Simulation summary

Ir4NiSi2 in R-3m (+1.5% biaxial strain in the (0001) plane) was studied in PET-OMAD-S (machine-learned potential), where its volume equals 13.7 Å³ per atom. Within MACE-MPA-0 (machine-learned potential), MgHg3S3Te in No. 31 is found to have a lowest optical phonon at the zone centre (negative if imaginary) of 18.78 cm⁻¹. beta-ZrMo2O8 (+1% uniaxial strain along [100]) was studied in PET-MAD-S 1.6 (machine-learned potential), where its energy relative to the unstrained cell equals 0.295 meV/atom and its uniaxial stress, positive in tension equals 0.792 GPa. Ti3AuAl2 in P4/mmm (on the lattice of Ti3CuAl2) was studied in HSE06 hybrid DFT, where its calculated band gap equals 0.00 eV. Within PET-OMat-S+D3(BJ) (machine-learned potential), Li2Ba2SbAs in No. 187 (remark: without LO-TO splitting) is found to have a highest zone-center phonon of 374 cm⁻¹. Within HISS, Sc3Ni6ZnIn2 in No. 71 is found to have a volume of 14.5 Å³ per atom. Pd5In in No. 155 was studied in r2SCAN meta-GGA, where its density of states within about 0.2 eV of the Fermi level equals 0.731 states/eV per atom. Mg2CdSc6Zn3 in No. 65 was studied in r2SCAN meta-GGA, where its density of states within about 0.4 eV of the Fermi level equals 0.805 states/eV per atom. Within DFT (PBEsol), ScGaSb2S6 in No. 6 is found to have a bulk modulus of 30 GPa. Within HSE06 hybrid DFT, Ra2ZnSO6 in No. 225 is found to have a formation energy of -1.60 eV per atom. Within HISS, NbRh5 in No. 65 is found to have a volume of 13.9 Å³ per atom. BaPb2O3 in No. 71 was studied in AM05, where its volume equals 18.9 Å³ per atom. Within rVV10, V4ZrS5Se5 in No. 156 is found to have a magnetic moment of 0.26 μB per atom. Within PBE0+SOC, AlN in No. 160 is found to have a calculated band gap of 5.83 eV. Measurements on AlN (2H, P63mc) find a band gap of 6.2 eV (300 K). PtAuZn in No. 107 was studied in DFT (PBEsol), where its elastic constant C13 equals 170.7 GPa, its elastic constant C33 equals 202.9 GPa, its elastic constant C44 equals 62.98 GPa, its Drude plasma energy (mean over directions) equals 7.105 eV, its Drude plasma energy (in the basal plane) equals 6.935 eV and its Drude plasma energy (along c) equals 7.432 eV. Ca4Sn2SeS7 in No. 6 was studied in HSE06 hybrid DFT, where its formation energy equals -1.49 eV per atom.